Computed values

[r2SCAN+rVV10] Ge2Bi2Te5 (R3m), substitutional indium on the germanium site (In_Ge) (site 2 of 2), 1 in 8: energy of substitution = -0.46 eV
[DFT-r2SCAN] barium disilicide (P6/mmm), substitutional gold on the silicon site (Au_Si), 1 in 24 (remark: doubtful: the cells may differ in a second way, such as a distortion that only some of them made, so their differences needn't come from the stated change): energy of substitution = -1.70 eV
[DFT-HSE06] La2Pd4Ge3Si (P-4m2), substitutional silver on the palladium site (Ag_Pd) (site 1 of 3), 1 in 16: energy of substitution = 1.21 eV
[BEEF-vdW] In4Ga3AlSb8 (Pm), substitutional silicon on the gallium site (Si_Ga) (site 1 of 3), 1 in 6 (remark: doubtful: it includes the strain energy of another functional's geometry): energy of substitution = 1.20 eV
[DFT-r2SCAN] VCo2Pt (P4/mmm), substitutional manganese on the cobalt site (Mn_Co), 1 in 16 (remark: doubtful): energy of substitution = -0.57 eV
[SCAN+rVV10] SiBiSe3 (R-3), substitutional aluminum on the silicon site (Al_Si), 1 in 6 (remark: doubtful: it includes the strain energy of another functional's geometry): energy of substitution = -0.13 eV
[vdW-DF] SrBi2O4 (R-3m), substitutional germanium on the bismuth site (Ge_Bi), 1 in 8 (remark: doubtful: it includes the strain energy of another functional's geometry): energy of substitution = -0.32 eV
[GAM] IrSn (P-3m1), Pt substituting for Ir, 1 in 18 (remark: doubtful: it includes the strain energy of another functional's geometry): energy of substitution = -0.84 eV
[DFT-PBEsol] TiNb2C2 (C2/c), substitutional zirconium on the titanium site (Zr_Ti), 1 in 6: energy of substitution = 0.27 eV
[DFT-HSE06] MgPd7As2Te2 (I4/mmm), substitutional selenium on the tellurium site (Se_Te), 1 in 4 (remark: doubtful: it includes the strain energy of another functional's geometry): energy of substitution = 0.39 eV
[PET-OMat-S (machine-learned potential)] Sc2AgSi2 (P4/mbm), Er substituting for Sc, 1 in 12: energy of substitution = 0.06 eV
[optB86b-vdW] RbAgO2 (Pmmm), substitutional nitrogen on the oxygen site (N_O), 1 in 16 (remark: doubtful: it includes the strain energy of another functional's geometry): energy of substitution = 3.69 eV